crystal & case & method & remark & result \\
\hline
BPSG oxide with atomic ratios B/Si = 3/14 and P/Si = 2/14 (simulation cell Si₂₈B₆P₄O₇₅) & one CO molecule & rev-vdW-DF2 on r2SCAN+rVV10 geometries & not checked against measurements; the glass is a bond-switching model & solution energy at the lowest site (from the free gas, negative if bound, median over 5 cells) -0.23 eV \\
amorphous phase of HfO₂ & one He atom & r2SCAN on r2SCAN+rVV10 geometries & not checked against measurements; a learned potential made the glass & solution energy at the lowest site (from the free gas, negative if bound, median over 5 cells) 0.28 eV \\
fluorosilicate glass (SiOF) with 7 atomic percent fluorine (model composition Si₃₆F₈O₆₈) & one HCl molecule & rev-vdW-DF2 on r2SCAN+rVV10 geometries & not checked against measurements; the glass is a bond-switching model & solution energy at the lowest site (from the free gas, negative if bound, median over 5 cells) -0.38 eV \\
amorphous phase of TiSi₂O₆ & one H2 molecule & r2SCAN+rVV10 & not checked against measurements; a learned potential made the glass; in some cells counted from a lower form of the glass & solution energy at the lowest site (from the free gas, negative if bound, median over 5 cells) -0.14 eV; solution energy at the lowest site with zero-point energy (from the free gas, negative if bound, median over 5 cells) -0.09 eV \\
hydrogenated amorphous Si network (H₁₂Si₁₀₈) in which 10% of the atoms are H & one HF molecule & PBE0-D3(BJ) on r2SCAN+rVV10 geometries & not checked against measurements; a learned potential made the glass; for the intact gas, which may also react with the glass & solution energy at the lowest site (from the free gas, negative if bound, median over 5 cells) -0.29 eV \\
amorphous phase of SiO₂ & one N2 molecule & r2SCAN+rVV10 & a learned potential made the glass & solution energy at the lowest site (from the free gas, negative if bound, median over 5 cells) -0.28 eV; solution energy at the lowest site with zero-point energy (from the free gas, negative if bound, median over 5 cells) -0.26 eV \\
OSG network (SiCOH) of composition Si₂₇C₁₈O₄₅H₅₄ with 1.5 silicon atoms per CH3 group & one Ar atom & r2SCAN+rVV10 & not checked against measurements; the glass is a bond-switching model & solution energy at the lowest site (from the free gas, negative if bound, median over 5 cells) -0.22 eV; solution energy at the lowest site with zero-point energy (from the free gas, negative if bound, median over 5 cells) -0.21 eV \\
hydrogenated amorphous silicon carbonitride (SiCN:H) with 39% H (modelled as Si36N22C28H54) & one NO molecule & PBE0-D3(BJ) on r2SCAN+rVV10 geometries & not checked against measurements; the glass is a bond-switching model; the search can miss sites where the gas takes an electron or reacts & solution energy at the lowest site (from the free gas, negative if bound, median over 5 cells) -0.25 eV \\
OSG (SiCOH) with one methyl group per three Si atoms (modeled as Si₃₀C₁₀O₅₅H₃₀) & one Kr atom & r2SCAN+rVV10 & not checked against measurements; the glass is a bond-switching model & solution energy at the lowest site (from the free gas, negative if bound, median over 5 cells) -0.26 eV; solution energy at the lowest site with zero-point energy (from the free gas, negative if bound, median over 5 cells) -0.25 eV \\
amorphous SiOCN containing 11 atomic percent hydrogen (modeled as Si₄₀O₄₀N₁₈C₁₀H₁₄) & one Xe atom & r2SCAN on r2SCAN+rVV10 geometries & not checked against measurements; the glass is a bond-switching model & solution energy at the lowest site (from the free gas, negative if bound, median over 5 cells) -0.03 eV \\
hydrogenated amorphous silicon nitride (SiN:H) with 20% H (modelled as Si44N62H26) & one NO molecule & r2SCAN+rVV10 & not checked against measurements; the glass is a bond-switching model; the search can miss sites where the gas takes an electron or reacts; in some cells a lower site may be missing & solution energy at the lowest site (from the free gas, negative if bound, median over 5 cells) -0.17 eV; solution energy at the lowest site with zero-point energy (from the free gas, negative if bound, median over 5 cells) -0.14 eV \\
a-SiOₓ (x = 1.75, Si₄₀O₇₀ model) & one H2O molecule & r2SCAN on r2SCAN+rVV10 geometries & not checked against measurements; the glass is a bond-switching model & solution energy at the lowest site (from the free gas, negative if bound, median over 5 cells) -0.42 eV \\
amorphous SiO₂ with one OH group per six Si atoms (Si₃₆O₇₅H₆ model) & one H2 molecule & PBE0-D3(BJ) on r2SCAN+rVV10 geometries & not checked against measurements; the glass is a bond-switching model & solution energy at the lowest site (from the free gas, negative if bound, median over 5 cells) -0.15 eV \\
amorphous hydrogenated silicon carbide (a-SiC:H) containing 42 at.% hydrogen (Si₄₀C₄₄H₆₀ model) & one Kr atom & r2SCAN on r2SCAN+rVV10 geometries & not checked against measurements; the glass is a bond-switching model & solution energy at the lowest site (from the free gas, negative if bound, median over 5 cells) 0.51 eV \\
amorphous phase of AlN & one N2 molecule & r2SCAN+rVV10 & not checked against measurements; a learned potential made the glass; for the intact gas, which may also react with the glass; in some cells the gas is partly an ion, which semilocal DFT favours & solution energy at the lowest site (from the free gas, negative if bound, median over 5 cells) 2.52 eV; solution energy at the lowest site with zero-point energy (from the free gas, negative if bound, median over 5 cells) 2.60 eV \\
a-C:H with a hydrogen content of 36 at.% (simulation cell C₉₆H₅₄) & one HCl molecule & r2SCAN on r2SCAN+rVV10 geometries & not checked against measurements; the glass is a bond-switching model; for the intact gas, which may also react with the glass & solution energy at the lowest site (from the free gas, negative if bound, median over 5 cells) -0.19 eV \\
amorphous Ta2O5 & one H2O molecule & rev-vdW-DF2 on r2SCAN+rVV10 geometries & not checked against measurements; a learned potential made the glass; for the intact gas, which may also react with the glass & solution energy at the lowest site (from the free gas, negative if bound, median over 5 cells) -0.97 eV \\
amorphous SiCN:H with a hydrogen content of 21 at.% (simulation cell Si₄₆N₃₂C₂₆H₂₈) & one NO molecule & r2SCAN+rVV10 & not checked against measurements; the glass is a bond-switching model; the search can miss sites where the gas takes an electron or reacts; for the intact gas, which may also react with the glass; in some cells the gas is partly an ion, which semilocal DFT favours, or another electronic state may be lower & solution energy at the lowest site (from the free gas, negative if bound, median over 5 cells) -0.39 eV; solution energy at the lowest site with zero-point energy (from the free gas, negative if bound, median over 5 cells) -0.36 eV \\
amorphous phase of Si₄O₅N₂ & one H2O molecule & r2SCAN on r2SCAN+rVV10 geometries & not checked against measurements; a learned potential made the glass; for the intact gas, which may also react with the glass & solution energy at the lowest site (from the free gas, negative if bound, median over 5 cells) -0.48 eV \\
amorphous TiO2 & one Ne atom & r2SCAN on r2SCAN+rVV10 geometries & not checked against measurements; a learned potential made the glass & solution energy at the lowest site (from the free gas, negative if bound, median over 5 cells) 0.31 eV \\
amorphous phase of Al₂O₃ & one H2 molecule & rev-vdW-DF2 on r2SCAN+rVV10 geometries & not checked against measurements; a learned potential made the glass & solution energy at the lowest site (from the free gas, negative if bound, median over 5 cells) 0.15 eV \\
amorphous ZrO2 & one H2 molecule & rev-vdW-DF2 on r2SCAN+rVV10 geometries & not checked against measurements; a learned potential made the glass; for the intact gas, which may also react with the glass & solution energy at the lowest site (from the free gas, negative if bound, median over 5 cells) 0.15 eV \\
amorphous sp²-bonded BN & one Xe atom & r2SCAN on r2SCAN+rVV10 geometries & not checked against measurements; the glass is a bond-switching model & solution energy at the lowest site (from the free gas, negative if bound, median over 5 cells) 0.34 eV \\
amorphous Al2SiO5 & one H2 molecule & rev-vdW-DF2 on r2SCAN+rVV10 geometries & not checked against measurements; a learned potential made the glass; in some cells counted from a lower form of the glass & solution energy at the lowest site (from the free gas, negative if bound, median over 5 cells) -0.02 eV \\